DFT results

Ca<sub>2</sub>GaGe [Amm2]
functional: r²SCAN
wavelength of the reflectance dip: 480 nm
reflectivity at the bottom of the spectral dip: 42 %

SrCaLa<sub>2</sub>Te<sub>4</sub> [P2/m]
functional: r2SCAN+rVV10
wavelength of the reflectance dip: 600 nm
reflectivity at the bottom of the spectral dip: 12 %

ScPdAgAu [I-4m2]
functional: r²SCAN
wavelength of the reflectance dip: 550 nm
reflectivity at the bottom of the spectral dip: 47 %

Sr<sub>5</sub>CaAu<sub>6</sub> [Immm]
functional: r²SCAN
wavelength of the reflectance dip: 480 nm
reflectivity at the bottom of the spectral dip: 20 %

CaPdAl [Pnma]
functional: r²SCAN
wavelength of the reflectance dip: 520 nm
reflectivity at the bottom of the spectral dip: 55 %

TbRh3C [Pm-3m]
functional: r²SCAN
wavelength of the reflectance dip: 740 nm
reflectivity at the bottom of the spectral dip: 48 %

Ti [Fmmm]
functional: r²SCAN
wavelength of the reflectance dip: 540 nm
reflectivity at the bottom of the spectral dip: 43 %

TiCuAu<sub>2</sub> [Pmmn]
functional: r²SCAN
wavelength of the reflectance dip: 490 nm
reflectivity at the bottom of the spectral dip: 44 %

Ti<sub>2</sub>IrPd [P4/mmm]
functional: r²SCAN
wavelength of the reflectance dip: 560 nm
reflectivity at the bottom of the spectral dip: 49 %

HfAuB [Cmcm]
functional: r²SCAN
wavelength of the reflectance dip: 450 nm
reflectivity at the bottom of the spectral dip: 43 %

Mn<sub>2</sub>NiPd<sub>5</sub> [I4/mmm]
functional: r²SCAN
wavelength of the reflectance dip: 650 nm
reflectivity at the bottom of the spectral dip: 53 %

TiNb4Al [P21/m]
functional: r²SCAN
wavelength of the reflectance dip: 420 nm
reflectivity at the bottom of the spectral dip: 50 %